Simulation summary

- Nb₂Cu in P6₃/mmc: DFT-HSE06 DOS within ~0.2 eV of E_F 0.641 states/eV per atom